| crystal | case | method | remark | log10 of the backward rate constant in s⁻¹ (300 °C, per site at unit coverages) |
|---|---|---|---|---|
| elementary step H2* → 2H* on Ru(0001) in the presence of 5.9 C2H5* per nm² | surface cell area 1.02 nm² | harmonic transition-state theory on r²SCAN+rVV10//rev-vdW-DF2 | the same calculation in rev-vdW-DF2 missed its lab check on clean surfaces' barriers; no saddle, as the path falls straight to the products | 4.3 |
| dissociation of adsorbed SiHCl3 into adsorbed SiHCl2 and Cl on Br-covered, Si-terminated tetragonal MoSi2(112) (6.5 Br nm⁻²) | surface cell area 1.24 nm² | harmonic transition-state theory on rev-vdW-DF2 | this method missed its lab check on clean surfaces' barriers; the surface itself rearranges; the layer rearranges into a higher form than its reference, and a lower one may exist; the layer has a lower arrangement that the search missed; the barrier may be too high, as the path starts above the reactants' lowest state; counts from the reactant's rearranged layer; the top may be too high, as its layer is in a higher form than the reactant's | -5.1 |
| reaction cyclo[CH(O)CHCHCHCH]* → (Cp)* + O* on Rh(111) precovered with 9.9 O per nm² | surface cell area 1.01 nm² | harmonic transition-state theory on rev-vdW-DF2 | this method missed its lab check on clean surfaces' barriers; the layer rearranges into a higher form than its reference, and a lower one may exist; the search may have missed a lower arrangement of the layer | -0.9 |
| AlH(CH3)2I* → Al(CH3)2I* + H* step on a θ-CuAl2(101) slab with mixed Al/Cu termination | - | harmonic transition-state theory on optB88-vdW//rev-vdW-DF2 | the same calculation in rev-vdW-DF2 missed its lab check on barriers; an adsorbate has partly split; the barrier may be far too high, as the path may not begin at the reactant's lowest pose; the path may not begin at the reactant's pose; no saddle was found on the path | 11.1 |